Relaxed structures from a DFT study of SiH3SiHSiH3 adsorbed on Co/Si-terminated CoSi(100) precovered with 2.6 acac per nm²

They can include metastable forms and reference structures, such as a clean host or a free molecule. Learned potentials proposed many of the starting structures, and made any amorphous part.

A slab (C20Co64H35O8Si67), relaxed in rev-vdW-DF2 with the first 64 atoms held:
194
Lattice="12.4992 0 0 0 12.4992 0 0 0 25" pbc="T T F"
Co 0 2.219 6
Co 6.25 2.219 6
Co 3.125 5.344 6
Co 9.374 5.344 6
Co 0 8.469 6
Co 6.25 8.469 6
Co 3.125 11.594 6
Co 9.374 11.594 6
Si 0.983 0 6.055
Si 7.232 0 6.055
Si 4.107 3.125 6.055
Si 10.357 3.125 6.055
Si 0.983 6.25 6.055
Si 7.232 6.25 6.055
Si 4.107 9.374 6.055
Si 10.357 9.374 6.055
Si 4.687 0.58 6.874
Si 10.937 0.58 6.874
Co 2.468 1.562 6.929
Co 8.718 1.562 6.929
Si 1.562 3.704 6.874
Si 7.812 3.704 6.874
Co 5.593 4.687 6.929
Co 11.842 4.687 6.929
Si 4.687 6.829 6.874
Si 10.937 6.829 6.874
Co 2.468 7.812 6.929
Co 8.718 7.812 6.929
Si 1.562 9.954 6.874
Si 7.812 9.954 6.874
Co 5.593 10.937 6.929
Co 11.842 10.937 6.929
Co 4.687 2.468 8.21
Co 10.937 2.468 8.21
Co 1.562 5.593 8.21
Co 7.812 5.593 8.21
Co 4.687 8.718 8.21
Co 10.937 8.718 8.21
Co 1.562 11.842 8.21
Co 7.812 11.842 8.21
Si 0.58 1.562 8.264
Si 6.829 1.562 8.264
Si 3.704 4.687 8.264
Si 9.954 4.687 8.264
Si 0.58 7.812 8.264
Si 6.829 7.812 8.264
Si 3.704 10.937 8.264
Si 9.954 10.937 8.264
Co 5.344 0 9.139
Co 11.594 0 9.139
Si 3.125 0.983 9.084
Si 9.374 0.983 9.084
Co 2.219 3.125 9.139
Co 8.469 3.125 9.139
Si 0 4.107 9.084
Si 6.25 4.107 9.084
Co 5.344 6.25 9.139
Co 11.594 6.25 9.139
Si 3.125 7.232 9.084
Si 9.374 7.232 9.084
Co 2.219 9.374 9.139
Co 8.469 9.374 9.139
Si 0 10.357 9.084
Si 6.25 10.357 9.084
Co 0.022 2.235 10.433
Co 6.272 2.217 10.416
Co 3.134 5.343 10.434
Co 9.395 5.346 10.419
Co 0.01 8.471 10.412
Co 6.255 8.456 10.429
Co 3.145 11.595 10.413
Co 9.385 11.6 10.426
Si 0.996 0.015 10.462
Si 4.101 3.115 10.494
Si 10.374 3.14 10.494
Si 0.996 6.231 10.504
Si 7.228 6.241 10.481
Si 4.113 9.364 10.492
Si 10.355 9.384 10.468
Si 7.229 12.491 10.5
Si 4.692 0.551 11.282
Si 10.963 0.571 11.318
Co 2.493 1.538 11.348
Co 8.726 1.556 11.343
Si 7.843 3.656 11.327
Co 5.596 4.651 11.327
Si 4.686 6.802 11.34
Si 10.946 6.827 11.27
Co 2.488 7.803 11.336
Co 8.72 7.814 11.331
Si 1.597 9.937 11.292
Si 7.813 9.931 11.305
Co 5.613 10.88 11.324
Co 11.828 10.94 11.302
Si 1.573 3.683 11.353
Co 11.848 4.698 11.374
Co 1.588 11.84 12.537
Co 4.732 2.434 12.584
Co 10.995 2.476 12.6
Co 7.827 5.523 12.558
Co 4.691 8.72 12.612
Co 10.99 8.706 12.617
Co 7.838 11.793 12.609
Co 1.589 5.585 12.652
Si 0.658 7.731 12.738
Si 0.595 1.525 12.777
Si 6.861 1.528 12.843
Si 3.71 4.681 12.814
Si 6.807 7.799 12.807
Si 3.7 10.915 12.835
Si 9.949 10.879 12.81
Si 9.989 4.615 12.871
Si 0.064 10.302 13.348
Co 5.346 12.438 13.33
Si 9.464 0.869 13.413
Si 9.356 7.051 13.377
Co 2.27 2.996 13.476
Si 6.282 3.99 13.483
Co 5.387 6.142 13.457
Co 11.554 6.278 13.482
Co 8.509 9.212 13.547
Co 2.176 9.267 13.537
Si 3.228 0.864 13.621
Co 8.537 2.933 13.612
Si 6.337 10.323 13.615
Co 11.573 12.343 13.551
Si 0.089 4.102 13.702
Si 3.233 7.139 13.72
H 4.767 8.709 14.805
Si 11.459 8.072 14.881
H 0.138 1.686 15.025
H 2.565 9.725 14.968
H 8.14 9.659 14.962
H 11.659 6.383 15.073
O 2.78 0.31 15.258
O 2.591 3.343 15.331
C 6.369 3.781 15.408
O 5.927 6.111 15.39
O 6.167 10.525 15.437
C 7.592 2.894 15.541
O 8.766 3.454 15.498
O 12.337 4.098 15.474
Si 1.013 9.141 15.55
O 11.353 12.203 15.532
O 3.277 6.994 15.615
H 5.438 3.271 15.719
Si 9.389 8.811 15.719
H 6.554 0.999 15.806
C 4.766 8.749 15.897
C 12.109 1.835 15.965
C 6.42 5.138 16.005
H 8.31 0.935 16.137
H 0.54 10.45 16.118
C 7.409 1.558 16.224
C 11.947 3.151 16.315
C 5.578 9.771 16.344
C 11.48 0.641 16.386
C 3.938 7.762 16.435
C 2.927 0.564 16.533
C 2.863 3.089 16.533
H 8.64 7.859 16.613
H 9.661 10.005 16.599
H 1.514 8.433 16.776
H 3.403 11.008 16.916
C 3.054 1.807 17.121
H 3.825 4.902 17.104
H 8.184 5.246 17.155
H 7.194 1.739 17.296
H 10.264 3.976 17.296
H 2.076 4.922 17.28
C 7.099 5.374 17.317
C 2.968 4.296 17.43
C 2.869 11.839 17.398
C 11.301 3.696 17.547
H 1.818 11.518 17.493
H 6.913 6.392 17.68
C 5.94 10.145 17.746
C 10.921 0.386 17.759
H 5.938 11.24 17.85
H 10.651 11.826 17.847
H 10.016 0.994 17.918
H 11.829 4.61 17.857
C 3.737 7.521 17.903
H 6.971 9.803 17.94
H 6.792 4.623 18.062
H 2.857 6.894 18.074
H 3.208 1.802 18.2
H 4.622 7.022 18.334
H 11.291 2.978 18.374
H 3.599 8.472 18.434
H 3.273 12.027 18.402
H 11.646 0.658 18.541
H 3.083 4.037 18.491
H 5.278 9.697 18.494

A slab (C20Co64H35O8Si67), relaxed in rev-vdW-DF2 with the first 64 atoms held:
194
Lattice="12.4992 0 0 0 12.4992 0 0 0 25" pbc="T T F"
Co 0 2.219 6
Co 6.25 2.219 6
Co 3.125 5.344 6
Co 9.374 5.344 6
Co 0 8.469 6
Co 6.25 8.469 6
Co 3.125 11.594 6
Co 9.374 11.594 6
Si 0.983 0 6.055
Si 7.232 0 6.055
Si 4.107 3.125 6.055
Si 10.357 3.125 6.055
Si 0.983 6.25 6.055
Si 7.232 6.25 6.055
Si 4.107 9.374 6.055
Si 10.357 9.374 6.055
Si 4.687 0.58 6.874
Si 10.937 0.58 6.874
Co 2.468 1.562 6.929
Co 8.718 1.562 6.929
Si 1.562 3.704 6.874
Si 7.812 3.704 6.874
Co 5.593 4.687 6.929
Co 11.842 4.687 6.929
Si 4.687 6.829 6.874
Si 10.937 6.829 6.874
Co 2.468 7.812 6.929
Co 8.718 7.812 6.929
Si 1.562 9.954 6.874
Si 7.812 9.954 6.874
Co 5.593 10.937 6.929
Co 11.842 10.937 6.929
Co 4.687 2.468 8.21
Co 10.937 2.468 8.21
Co 1.562 5.593 8.21
Co 7.812 5.593 8.21
Co 4.687 8.718 8.21
Co 10.937 8.718 8.21
Co 1.562 11.842 8.21
Co 7.812 11.842 8.21
Si 0.58 1.562 8.264
Si 6.829 1.562 8.264
Si 3.704 4.687 8.264
Si 9.954 4.687 8.264
Si 0.58 7.812 8.264
Si 6.829 7.812 8.264
Si 3.704 10.937 8.264
Si 9.954 10.937 8.264
Co 5.344 0 9.139
Co 11.594 0 9.139
Si 3.125 0.983 9.084
Si 9.374 0.983 9.084
Co 2.219 3.125 9.139
Co 8.469 3.125 9.139
Si 0 4.107 9.084
Si 6.25 4.107 9.084
Co 5.344 6.25 9.139
Co 11.594 6.25 9.139
Si 3.125 7.232 9.084
Si 9.374 7.232 9.084
Co 2.219 9.374 9.139
Co 8.469 9.374 9.139
Si 0 10.357 9.084
Si 6.25 10.357 9.084
Co 0.015 2.241 10.411
Co 6.269 2.22 10.424
Co 3.138 5.341 10.417
Co 9.376 5.354 10.423
Co 0.015 8.46 10.412
Co 6.258 8.468 10.426
Co 3.168 11.61 10.413
Co 9.379 11.593 10.421
Si 0.999 0.017 10.455
Si 4.107 3.118 10.5
Si 10.354 3.135 10.492
Si 0.997 6.239 10.494
Si 7.218 6.242 10.507
Si 4.123 9.364 10.494
Si 10.349 9.381 10.476
Si 7.231 12.484 10.505
Si 4.731 0.554 11.314
Si 10.937 0.564 11.277
Si 1.567 3.696 11.325
Si 7.827 3.666 11.323
Co 11.827 4.713 11.343
Si 4.699 6.778 11.332
Si 10.938 6.846 11.268
Co 2.497 7.803 11.335
Co 8.712 7.814 11.346
Si 1.594 9.938 11.285
Si 7.809 9.918 11.333
Co 11.839 10.91 11.27
Co 8.73 1.52 11.351
Co 2.479 1.555 11.372
Co 5.59 4.642 11.358
Co 5.611 10.888 11.367
Co 1.63 11.842 12.502
Co 4.717 2.447 12.597
Co 10.969 2.457 12.576
Co 1.583 5.569 12.618
Co 7.819 5.559 12.61
Co 4.71 8.664 12.603
Co 11.016 8.729 12.621
Co 7.837 11.78 12.594
Si 0.578 1.565 12.739
Si 0.681 7.744 12.745
Si 9.978 4.656 12.828
Si 3.726 10.908 12.806
Si 9.958 10.938 12.845
Si 6.864 1.535 12.85
Si 3.675 4.597 12.882
Si 6.801 7.759 12.907
Si 9.38 7.102 13.397
Si 0.084 10.354 13.35
Co 5.405 12.393 13.444
Co 11.64 12.433 13.354
Co 8.535 3.018 13.451
Co 5.337 6.049 13.505
Co 11.567 6.293 13.481
Co 2.212 9.303 13.517
Si 3.284 0.876 13.554
Si 9.494 0.86 13.571
Co 2.093 3.035 13.561
Si 6.381 3.957 13.592
Si 12.487 4.072 13.564
Si 3.221 7.151 13.604
Co 8.518 9.233 13.568
Si 6.318 10.249 13.702
Si 11.592 8.098 14.877
H 9.533 3.161 15.011
H 5.833 6.352 15.009
H 2.628 9.707 14.972
H 8.138 9.693 14.973
H 0.191 0.166 15.141
C 1.661 1.782 15.145
H 11.665 6.401 15.076
O 2.715 0.854 15.183
O 9.239 0.548 15.291
O 6.083 3.609 15.315
H 4.604 9.703 15.341
O 5.38 0.07 15.375
O 12.294 4.037 15.398
O 3.092 7.039 15.438
C 4.97 5.651 15.503
C 1.98 3.135 15.64
Si 9.592 9.011 15.64
Si 1.116 9.191 15.597
C 5.548 10.199 15.646
C 0.404 1.114 15.69
H 12.016 1.754 15.694
H 8.238 5.611 15.657
C 8.894 2.821 15.874
C 5.368 4.418 16.05
C 0.905 3.954 16.073
H 0.639 10.515 16.136
C 5.235 11.574 16.12
C 8.917 1.473 16.182
H 2.924 3.231 16.177
H 9.915 5.375 16.158
C 3.966 6.427 16.162
H 10.005 10.314 16.274
C 8.872 5.277 16.499
O 6.183 8.077 16.503
C 6.235 9.302 16.622
H 0.63 0.795 16.725
H 8.974 8.186 16.721
H 1.621 8.513 16.84
C 8.552 3.849 16.855
H 0.99 5.838 17.048
H 4.892 2.733 17.243
H 3.641 12.363 17.23
C 0.917 4.768 17.319
C 5.003 3.819 17.375
H 8.685 5.925 17.364
H 7.55 10.831 17.438
C 8.618 0.896 17.529
C 4.587 11.841 17.454
C 3.878 6.685 17.635
H 9.065 12.394 17.587
H 7.526 0.819 17.659
H 4.095 4.234 17.818
H 12.452 4.642 17.835
H 3.729 7.767 17.761
C 7.028 9.918 17.755
O 8.021 3.589 17.945
H 1.735 4.492 17.994
H 4.374 10.929 18.022
H 5.202 0.023 18.062
H 5.848 3.974 18.068
H 3.008 6.198 18.096
H 7.742 9.188 18.147
H 4.796 6.389 18.15
H 8.973 1.544 18.338
H 6.341 10.198 18.569

A slab (C20Co64H35O8Si67), relaxed in rev-vdW-DF2 with the first 64 atoms held:
194
Lattice="12.4992 0 0 0 12.4992 0 0 0 25" pbc="T T F"
Co 0 2.219 6
Co 6.25 2.219 6
Co 3.125 5.344 6
Co 9.374 5.344 6
Co 0 8.469 6
Co 6.25 8.469 6
Co 3.125 11.594 6
Co 9.374 11.594 6
Si 0.983 0 6.055
Si 7.232 0 6.055
Si 4.107 3.125 6.055
Si 10.357 3.125 6.055
Si 0.983 6.25 6.055
Si 7.232 6.25 6.055
Si 4.107 9.374 6.055
Si 10.357 9.374 6.055
Si 4.687 0.58 6.874
Si 10.937 0.58 6.874
Co 2.468 1.562 6.929
Co 8.718 1.562 6.929
Si 1.562 3.704 6.874
Si 7.812 3.704 6.874
Co 5.593 4.687 6.929
Co 11.842 4.687 6.929
Si 4.687 6.829 6.874
Si 10.937 6.829 6.874
Co 2.468 7.812 6.929
Co 8.718 7.812 6.929
Si 1.562 9.954 6.874
Si 7.812 9.954 6.874
Co 5.593 10.937 6.929
Co 11.842 10.937 6.929
Co 4.687 2.468 8.21
Co 10.937 2.468 8.21
Co 1.562 5.593 8.21
Co 7.812 5.593 8.21
Co 4.687 8.718 8.21
Co 10.937 8.718 8.21
Co 1.562 11.842 8.21
Co 7.812 11.842 8.21
Si 0.58 1.562 8.264
Si 6.829 1.562 8.264
Si 3.704 4.687 8.264
Si 9.954 4.687 8.264
Si 0.58 7.812 8.264
Si 6.829 7.812 8.264
Si 3.704 10.937 8.264
Si 9.954 10.937 8.264
Co 5.344 0 9.139
Co 11.594 0 9.139
Si 3.125 0.983 9.084
Si 9.374 0.983 9.084
Co 2.219 3.125 9.139
Co 8.469 3.125 9.139
Si 0 4.107 9.084
Si 6.25 4.107 9.084
Co 5.344 6.25 9.139
Co 11.594 6.25 9.139
Si 3.125 7.232 9.084
Si 9.374 7.232 9.084
Co 2.219 9.374 9.139
Co 8.469 9.374 9.139
Si 0 10.357 9.084
Si 6.25 10.357 9.084
Si 0.997 0.018 10.448
Co 0.012 2.243 10.408
Co 6.274 2.222 10.423
Co 3.137 5.34 10.415
Co 9.376 5.353 10.421
Co 0.01 8.457 10.41
Co 6.263 8.468 10.422
Co 3.171 11.61 10.408
Co 9.379 11.605 10.429
Si 4.11 3.117 10.497
Si 10.348 3.139 10.5
Si 0.995 6.238 10.492
Si 7.22 6.239 10.504
Si 4.125 9.365 10.485
Si 10.347 9.38 10.478
Si 7.234 12.49 10.52
Si 4.739 0.553 11.309
Si 10.942 0.567 11.279
Si 1.567 3.696 11.32
Si 7.829 3.661 11.343
Co 11.823 4.712 11.35
Si 4.697 6.781 11.323
Si 10.934 6.839 11.27
Co 2.493 7.804 11.327
Co 8.716 7.811 11.345
Si 1.589 9.936 11.277
Si 7.814 9.919 11.335
Co 11.836 10.908 11.267
Co 8.718 1.53 11.408
Co 2.477 1.552 11.357
Co 5.59 4.643 11.364
Co 5.617 10.884 11.361
Co 1.629 11.839 12.485
Co 4.717 2.438 12.587
Co 10.966 2.46 12.579
Co 1.59 5.574 12.614
Co 7.817 5.554 12.602
Co 4.708 8.668 12.585
Co 11.013 8.72 12.626
Co 7.842 11.772 12.613
Si 0.58 1.576 12.737
Si 0.678 7.741 12.741
Si 3.724 10.899 12.784
Si 6.858 1.536 12.892
Si 3.685 4.607 12.867
Si 9.97 4.638 12.872
Si 6.805 7.767 12.883
Si 9.965 10.93 12.864
Si 0.086 10.349 13.342
Co 11.662 12.428 13.348
Si 9.376 7.082 13.404
Co 5.395 12.381 13.439
Si 3.275 0.863 13.517
Co 2.126 3.026 13.536
Co 5.337 6.083 13.5
Co 11.565 6.276 13.483
Co 2.205 9.312 13.504
Si 9.546 0.843 13.584
Co 8.517 3.027 13.574
Si 6.358 3.98 13.612
Si 0.022 4.081 13.57
Si 3.22 7.166 13.593
Co 8.527 9.215 13.568
Si 6.319 10.233 13.7
Si 11.605 8.078 14.874
H 5.912 6.381 14.979
H 8.15 9.641 14.981
H 2.618 9.737 14.957
H 0.153 0.196 15.147
O 2.681 0.791 15.131
C 1.674 1.762 15.121
H 11.652 6.377 15.073
O 9.298 0.897 15.276
O 5.848 3.6 15.271
H 10.419 3.187 15.42
O 12.437 4.087 15.42
O 3.117 7.136 15.432
H 4.696 9.397 15.403
O 5.197 12.448 15.371
C 8.609 2.092 15.535
C 9.337 3.321 15.478
C 4.994 5.758 15.489
C 2.079 3.084 15.624
Si 9.61 8.973 15.646
Si 1.115 9.199 15.588
C 5.537 10.088 15.596
C 0.404 1.141 15.688
H 12.031 1.798 15.704
C 1.076 3.98 16.049
C 5.307 4.5 16.037
C 5.013 11.409 16.041
H 3.047 3.128 16.125
H 0.616 10.524 16.11
H 6.674 1.315 16.163
O 7.93 5.14 16.223
C 4.018 6.56 16.156
H 10.046 10.287 16.239
C 8.966 4.491 16.321
C 7.551 1.83 16.568
H 0.636 0.817 16.721
H 8.998 8.159 16.742
C 6.399 9.461 16.656
O 6.409 8.248 16.84
H 1.619 8.55 16.848
H 10.828 5.372 16.873
H 1.188 5.91 16.944
H 7.731 11.17 16.867
H 3.129 11.583 16.95
H 7.236 2.749 17.065
H 8.028 1.168 17.313
C 1.194 4.848 17.252
C 4.181 11.527 17.285
H 4.946 2.916 17.421
C 5.03 4.011 17.428
C 9.988 4.869 17.376
C 7.246 10.402 17.491
C 3.97 6.884 17.618
H 3.876 7.977 17.695
H 2.092 4.623 17.834
H 4.396 12.471 17.807
H 10.395 3.979 17.881
H 4.132 4.439 17.879
H 0.309 4.699 17.889
H 4.291 10.671 17.962
H 5.886 4.287 18.068
H 9.531 5.558 18.098
H 3.084 6.466 18.116
H 4.886 6.581 18.13
H 7.998 9.839 18.055
H 6.597 10.932 18.208
